First-principles data

| formula | case | functional | remark | XPS binding-energy shift of W 4f from the same atom's defect-free value [eV] |
|---|---|---|---|---|
| a-HfO₂/ML-WSe₂ | W atom (bonded to 1 H at 1.86 Å and 5 Se at 2.50 to 2.53 Å; bonded to the added H; 3.1 Å into the monolayer WSe2 from the other interface) at a Se vacancy with added 2 H (charge -1; spin moment 1 μB; 2.0 Å into the monolayer WSe2 from the interface) in a stack | PBEsol ΔSCF on HSE06+D3(BJ) geometries | atoms' shifts narrowly missed their lab check; one small model of the interface; the mean of any spin-split line | -0.55 |